At the SevenNet-0 (machine-learned potential) level, dithallium carbonate (space group No. 12) (+4.5% biaxial strain in the (010) plane) (remark: doubtful: it relaxed to a cell whose proportions differ from the given one's by over 8%) shows a volume of 20 Å^3/atom. At the PBEsol level, Co2NiSi6 (space group P-3m1) (-3.6% biaxial strain in the (0001) plane, other dimensions held) shows an average nearest-neighbor distance of 2.236 Å, a shortest Ni–neighbor distance in the first coordination shell of 2.254 Å and a maximum distance from Ni to its first-shell neighbors of 2.317 Å. According to PBE+U, DyV₃B₄O₁₂ (space group No. 155) has a ΔE_f of -2.9 eV atom⁻¹. According to PET-OMat-S (machine-learned potential), SnSi₇C₄Ge₄ (space group No. 156) (+1.6% biaxial strain in the (0001) plane) has a strain-induced change in total energy of 4.572 meV per atom and a mean in-plane normal stress in the tension-positive convention of 2.807 GPa. At the PET-MAD-S 1.6 (machine-learned potential) level, InGa₂N₂As (space group No. 156) (-3% biaxial strain in the (11-20) plane) shows a volume of 16 Å^3/atom. At the PBEsol level, Sr₂SnZrO₆ (space group No. 25) shows an a-axis lattice constant of 4.107 Å, a length of lattice vector b of 8.155 Å, a lattice parameter c of 4.117 Å, a mass density of 5.795 g/cm³, an average nearest-neighbor distance of 2.186 Å and a shortest Sn–neighbor distance in the first coordination shell of 2.018 Å. At the PBE level, RuZr₃Ni₂Si₃ (space group No. 156) shows a volume of 17 Å^3/atom. At the PBE level, ordered Sn₀.₅Ge₀.₅Se (space group No. 166) shows an a-axis lattice constant of 4.134 Å, a lattice parameter c of 20.34 Å, a mass density of 5.781 g/cm³, an average nearest-neighbor distance of 2.894 Å, a shortest Ge–neighbor distance in the first coordination shell of 2.859 Å and a maximum distance from Ge to its first-shell neighbors of 2.859 Å.